At the r2SCAN+D3(BJ) level, ZnThBr<sub>6</sub> (space group C2/m, monoclinic) shows a lowest optical phonon at the zone centre (negative if imaginary) of 43.09 cm⁻¹.
According to rVV10, CrAsS<sub>4</sub> (space group C2/m, monoclinic) has a lowest optical phonon at the zone centre (negative if imaginary) of 96.86 cm⁻¹.
At the MACE-MPA-0 (machine-learned potential) level, HfRhPtZn (space group I-4m2, tetragonal) shows a lowest optical phonon at the zone centre (negative if imaginary) of 113.0 cm⁻¹.
According to HSE12, CsAg2ScP2O8 (space group P-3m1) has a lowest optical phonon at the zone centre (negative if imaginary) of -167.3 cm⁻¹.
According to PBEsol, CoFeO3 (space group R3c) has a lowest optical phonon at the zone centre (negative if imaginary) of 204.8 cm⁻¹.
At the MACE-MPA-0 (machine-learned potential) level, TaAgNiCu (space group I-4m2, tetragonal) shows a lowest optical phonon at the zone centre (negative if imaginary) of 123.4 cm⁻¹.
According to LDA, VNi2Si3 (space group P-4m2) has a lowest optical phonon at the zone centre (negative if imaginary) of 175.0 cm⁻¹.
At the PET-OMat-S+D3(BJ) (machine-learned potential) level, NaAlSe<sub>2</sub> (space group C2/c, monoclinic) ((001) plane strained biaxially by -1.6%) (remark: doubtful: it relaxed to a cell whose proportions differ from the given one's by over 8%) shows a lowest optical phonon at the zone centre (negative if imaginary) of 82.49 cm⁻¹.
According to PBEsol, ordered CsCuClI<sub>0.5</sub>Br<sub>0.5</sub> (space group Amm2, orthorhombic) (+3% [001] uniaxial strain) has a lowest optical phonon at the zone centre (negative if imaginary) of 36.21 cm⁻¹.
At the r2SCAN level, ordered BaSe<sub>0.75</sub>Te<sub>0.25</sub> (space group I4/mmm, tetragonal) shows a lowest optical phonon at the zone centre (negative if imaginary) of 49.37 cm⁻¹, a mean electronic relative permittivity of 4.908, a long-wavelength refractive index (mean over directions) of 2.215 and a birefringence (extraordinary less ordinary index) of 0.000.
According to HSE06, Zr<sub>2</sub>CSb (space group P6<sub>3</sub>/mmc, hexagonal) has a lowest optical phonon at the zone centre (negative if imaginary) of 82.77 cm⁻¹.
According to r2SCAN, CaZrSn2O7 (space group C2) (on the lattice of CaZrTi2O7) has a lowest optical phonon at the zone centre (negative if imaginary) of -53.87 cm⁻¹, a mean electronic relative permittivity of 3.604 and a long-wavelength refractive index (mean over directions) of 1.898.
At the r2SCAN level, B20 PtAl (ε = +3.6% along [111], all other strain components zero) shows a lowest optical phonon at the zone centre (negative if imaginary) of 86.24 cm⁻¹.
At the r2SCAN+D3(BJ) level, YVS4 (space group P-1) (at 3 GPa) shows a lowest optical phonon at the zone centre (negative if imaginary) of 87.38 cm⁻¹.
At the HSE06 level, Ca2ZnNSb (space group P4/mmm) shows a lowest optical phonon at the zone centre (negative if imaginary) of 41.91 cm⁻¹.
According to HSE06, Hf<sub>2</sub>GaC (space group P6<sub>3</sub>/mmc, hexagonal) has a lowest optical phonon at the zone centre (negative if imaginary) of 53.64 cm⁻¹.
At the HSE06 level, Cs2SrSnTe4 (space group I-42m) shows a lowest optical phonon at the zone centre (negative if imaginary) of 41.04 cm⁻¹.
According to PET-OMat-S (machine-learned potential), VAu (space group P4/nmm, tetragonal) (lattice fixed to that of TiAu) has a lowest optical phonon at the zone centre (negative if imaginary) of 55.02 cm⁻¹.
According to r2SCAN, Ag<sub>2</sub>CdVTe<sub>4</sub> (space group I-42m, tetragonal) (ε = -1.5% along [001], all other strain components zero) has a lowest optical phonon at the zone centre (negative if imaginary) of 30.51 cm⁻¹.
At the PBEsol level, MgSc<sub>2</sub>Pd<sub>3</sub> (space group P4/mmm, tetragonal) (+2.4% [110] uniaxial strain) shows a lowest optical phonon at the zone centre (negative if imaginary) of 79.29 cm⁻¹.
At the PBEsol level, WPtCd (space group P4/nmm, tetragonal) ((001) plane strained biaxially by -1.5%) shows a lowest optical phonon at the zone centre (negative if imaginary) of 34.67 cm⁻¹.
At the optB88-vdW level, TiWGe (space group I4mm) shows a lowest optical phonon at the zone centre (negative if imaginary) of 163.2 cm⁻¹.
At the r2SCAN level, ordered ScTaSn<sub>0.75</sub>Ge<sub>0.25</sub> (space group I4mm, tetragonal) shows a lowest optical phonon at the zone centre (negative if imaginary) of 68.00 cm⁻¹.
At the r2SCAN level, CsRb2NbSe3Te (space group Cm) (+3% uniaxial strain along [010]) shows a lowest optical phonon at the zone centre (negative if imaginary) of 26.97 cm⁻¹.